silver niobium oxide (space group P21/c)
functional: DFT (r2SCAN)
density: 6.62 g/cm^3
energy above the lowest-energy combination of other phases: 24 meV atom⁻¹
crystal binding energy relative to isolated atoms: 5.64 eV per atom
measured: AgNbO3 (phase not stated): density 6.8 g/cm³ (theoretical (X-ray) density)

cadmium aluminum oxide (space group R3m)
functional: DFT (r2SCAN)
density: 5.05 g/cm^3
crystal binding energy relative to isolated atoms: 5.44 eV per atom

O20 Sr19 (space group P4/nnc)
functional: DFT (r2SCAN)
density: 4.88 g/cm^3
energy above the lowest-energy combination of other phases: 103 meV atom⁻¹
crystal binding energy relative to isolated atoms: 5.14 eV per atom

Ba3SrPt3Si20 (space group Pm-3n)
functional: DFT (r2SCAN)
density: 4.94 g/cm^3
crystal binding energy relative to isolated atoms: 4.80 eV per atom
D(EF): 0.39 per eV per atom

Hf1 S6 Zr2 (space group P-31m)
functional: r2SCAN+rVV10
density: 4.51 g/cm^3
energy above the lowest-energy combination of other phases: 0 meV atom⁻¹
crystal binding energy relative to isolated atoms: 5.91 eV per atom

AgAu2NbTe4 (space group P-42m)
functional: r2SCAN+rVV10
density: 7.51 g/cm^3
energy above the lowest-energy combination of other phases: 12 meV atom⁻¹
crystal binding energy relative to isolated atoms: 3.66 eV per atom

Nb1 O5 Sb1 (space group Cc)
functional: DFT (r2SCAN)
density: 5.93 g/cm^3
energy above the lowest-energy combination of other phases: 8 meV atom⁻¹
crystal binding energy relative to isolated atoms: 5.48 eV per atom

C4 N1 Ti4 W1 (space group C2/m)
functional: DFT (r2SCAN)
density: 7.26 g/cm^3
energy above the lowest-energy combination of other phases: 25 meV atom⁻¹
crystal binding energy relative to isolated atoms: 7.22 eV per atom
D(EF): 0.35 per eV per atom

Ga1 In1 N2 O1 Zn1 (space group Cc)
functional: DFT (r2SCAN)
density: 6.33 g/cm^3
energy above the lowest-energy combination of other phases: 33 meV atom⁻¹
crystal binding energy relative to isolated atoms: 3.96 eV per atom

C1 Cl8 Zr3 (space group Fmmm)
functional: DFT (r2SCAN)
density: 2.12 g/cm^3
energy above the lowest-energy combination of other phases: 205 meV atom⁻¹
crystal binding energy relative to isolated atoms: 4.70 eV per atom

Co1 Ir2 Tc5 (space group Amm2)
functional: DFT (r2SCAN)
density: 14.13 g/cm^3
energy above the lowest-energy combination of other phases: 48 meV atom⁻¹
crystal binding energy relative to isolated atoms: 6.46 eV per atom
D(EF): 0.57 per eV per atom

Ba2 O6 Te1 Zn1 (space group R-3m)
functional: r2SCAN+rVV10
density: 6.72 g/cm^3
crystal binding energy relative to isolated atoms: 4.86 eV per atom

Bi2 Cs2 Li5 (space group P-3m1)
functional: r2SCAN+rVV10
density: 3.95 g/cm^3
energy above the lowest-energy combination of other phases: 44 meV atom⁻¹
crystal binding energy relative to isolated atoms: 2.15 eV per atom
D(EF): 0.16 per eV per atom

As1 Cu1 F6 N2 (space group P212121), no spin
functional: r2SCAN+rVV10
density: 3.42 g/cm^3
crystal binding energy relative to isolated atoms: 3.89 eV per atom

Cs1 F1 Rb2 Se1 (space group Pna21)
functional: DFT (r2SCAN)
density: 3.94 g/cm^3
energy above the lowest-energy combination of other phases: 17 meV atom⁻¹
crystal binding energy relative to isolated atoms: 3.01 eV per atom

Ba1 Sc4 Tc24 Ti22 (space group P4/mmm)
functional: DFT (PBEsol)
density: 7.49 g/cm^3
D(EF): 0.82 per eV per atom

Al1 Ru2 Ti1 (space group Pmma)
functional: DFT (r2SCAN)
density: 8.31 g/cm^3
energy above the lowest-energy combination of other phases: 15 meV atom⁻¹
crystal binding energy relative to isolated atoms: 6.03 eV per atom
D(EF): 0.55 per eV per atom

Tl3Ga5O12 (space group Ia-3d)
functional: DFT (r2SCAN)
density: 8.16 g/cm^3
energy above the lowest-energy combination of other phases: 17 meV atom⁻¹
crystal binding energy relative to isolated atoms: 4.31 eV per atom

In1 La1 Se2 (space group R-3m)
functional: r2SCAN+rVV10
density: 5.47 g/cm^3
energy above the lowest-energy combination of other phases: 106 meV atom⁻¹
crystal binding energy relative to isolated atoms: 4.60 eV per atom

C4 Tc1 W3 (space group P-6m2)
functional: DFT (r2SCAN)
density: 14.12 g/cm^3
energy above the lowest-energy combination of other phases: 24 meV atom⁻¹
crystal binding energy relative to isolated atoms: 7.70 eV per atom
D(EF): 0.21 per eV per atom

KC3ON4H (space group C2/c), no spin
functional: DFT (r2SCAN)
density: 2.11 g/cm^3
crystal binding energy relative to isolated atoms: 5.27 eV per atom

Bi1 Cs3 O3 (space group P213)
functional: DFT (r2SCAN)
density: 5.48 g/cm^3
energy above the lowest-energy combination of other phases: -103 meV atom⁻¹
crystal binding energy relative to isolated atoms: 3.32 eV per atom

V3Mn5Si16 (space group Fmmm)
functional: DFT (r2SCAN)
density: 5.16 g/cm^3
crystal binding energy relative to isolated atoms: 4.66 eV per atom
D(EF): 0.143 per eV per atom

C3 Ga2 Hf6 Pb3 (space group P-3m1)
functional: DFT (r2SCAN)
density: 11.73 g/cm^3
energy above the lowest-energy combination of other phases: 47 meV atom⁻¹
crystal binding energy relative to isolated atoms: 6.03 eV per atom
D(EF): 0.25 per eV per atom

Al3 Ga5 O14 Si1 (space group R3)
functional: DFT (r2SCAN)
density: 5.01 g/cm^3
energy above the lowest-energy combination of other phases: 57 meV atom⁻¹
crystal binding energy relative to isolated atoms: 5.57 eV per atom

Ge2 Sc3 Te1 (space group Pmmn)
functional: r2SCAN+rVV10
density: 5.38 g/cm^3
energy above the lowest-energy combination of other phases: 59 meV atom⁻¹
crystal binding energy relative to isolated atoms: 4.94 eV per atom
D(EF): 0.44 per eV per atom

half-Heusler HfPtPb (space group F-43m)
functional: DFT (r2SCAN)
density: 14.54 g/cm^3
energy above the lowest-energy combination of other phases: 32 meV atom⁻¹
crystal binding energy relative to isolated atoms: 5.76 eV per atom

Cu2 S7 Th3 (space group P21/c)
functional: DFT (r2SCAN)
density: 6.02 g/cm^3
energy above the lowest-energy combination of other phases: 136 meV atom⁻¹
crystal binding energy relative to isolated atoms: 5.54 eV per atom

Ac2 Fr1 Sb1 Te2 (space group P63/mmc)
functional: r2SCAN+D4
density: 6.59 g/cm^3
energy above the lowest-energy combination of other phases: 57 meV atom⁻¹

Ni6V2W2O17 (space group R32)
functional: r2SCAN+U+rVV10
density: 5.87 g/cm^3
energy above the lowest-energy combination of other phases: 161 meV atom⁻¹

dimorphite (tetraarsenic trisulfide)
functional: r2SCAN+rVV10
density: 3.60 g/cm^3
energy above the lowest-energy combination of other phases: 14 meV atom⁻¹
crystal binding energy relative to isolated atoms: 3.19 eV per atom
measured: density 3.6 g/cm³ (dimorphite (II), synthetic)

MgInAs (space group P21/m)
functional: DFT (r2SCAN)
density: 4.90 g/cm^3
energy above the lowest-energy combination of other phases: 116 meV atom⁻¹
crystal binding energy relative to isolated atoms: 2.74 eV per atom
D(EF): 0.02 per eV per atom